First-principles data

YTi4Co5 in P4/mmm, #123
functional: DFT-r2SCAN
colour parameter L*: 76
CIE 1976 a* coordinate: 2
b* value: -4
chroma in the CIE L*a*b* colour space: 4

Sr2Ag4InGa3 in P-4m2
functional: DFT-r2SCAN
average Bader volume of Sr: 20.0 Å3
average Bader volume of Ag: 24.7 Å3
average Bader volume of In: 24.5 Å3
average Bader volume of Ga: 21.1 Å3

Y5Co2Ag in I4/mcm
functional: DFT-r2SCAN
magnetisation μ0M: 0.006 T
spin polarisation P(EF): -7 %

NaBa4Al2B8O18Cl3 in P42nm, #102
functional: DFT-r2SCAN
average Na Bader charge: 0.90 e
average Ba Bader charge: 1.67 e
average Al Bader charge: 2.58 e
average B Bader charge: 2.42 e
average O Bader charge: -1.65 e
average Cl Bader charge: -0.82 e

Cs3Y2NpTe6 in C2/m
functional: DFT-HSE06
calculated band-gap energy: 1.82 eV

Hf2Cu in C2/m, #12
functional: DFT-r2SCAN
interband part of Im ε(ω) at a photon energy of 0.5 eV: 56
interband part of Im ε(ω) at a photon energy of 0.75 eV: 45
interband part of Im ε(ω) at a photon energy of 1 eV: 40
interband part of Im ε(ω) at a photon energy of 1.25 eV: 33
interband part of Im ε(ω) at a photon energy of 1.5 eV: 33
interband part of Im ε(ω) at a photon energy of 2 eV: 22

Ba2YInTe5 in Cmc21
functional: r2SCAN+rVV10
electron effective mass: 0.27 m₀

Ag3AsO4 in P-43n
functional: DFT-r2SCAN
∂Eg/∂p: -12.0 meV/GPa
calculated bandgap volume deformation potential αV: 1.04 eV
calculated volume deformation potential of the minimum direct band gap: 0.95 eV
bulk modulus: 86.4 GPa